Simulation summary

According to DFT (r2SCAN), a Zn atom (bonded to 4 O; 3.42 Å from the defect) at an O vacancy holding one H (charge +1; as H on metal; the missing O was bonded to 3 In and 1 Ga; nearest metals Ga at 1.9 Å, In at 2.3 Å, In at 2.4 Å, In at 2.5 Å and In at 3.0 Å) in InGaZnO4 (amorphous, low density, 5.53 g/cm³) (remark: not checked against measurements; a learned potential made the glass; without the cell's charged background, about 0.2 eV higher per unit of positive charge; with the core hole its sign may differ) has an initial-state Zn 1s binding-energy shift (relative to its element's mean in the defect-free film) of -0.04 eV and an initial-state Zn 1s binding-energy shift (relative to the same atom without the defect) of 0.04 eV.